crystal  case  method  remark  result
rock-salt magnesium oxide  Ge_Mg defect, charge +2, atom: O with 1 Ge at 1.94 Å and 5 Mg at 2.14 to 2.33 Å, 1.9 Å from the defect  r2SCAN ΔSCF  such values missed their lab check  core-level O 1s binding-energy shift (relative to the perfect crystal) 1.55 eV; initial-state part of the O 1s shift (relative to the perfect crystal) 1.83 eV; final-state (screening) part of the O 1s shift (relative to the perfect crystal) -0.28 eV
free pair of neutral argon and tungsten atoms  lowest electronic state found, relative to the separate atoms  scalar-relativistic LDA  not checked against measurements; lacks spin-orbit coupling, which matters here  interaction energy (2.8 Å apart) -0.011 eV; interaction energy (3 Å apart) -0.062 eV; interaction energy (3.25 Å apart) -0.080 eV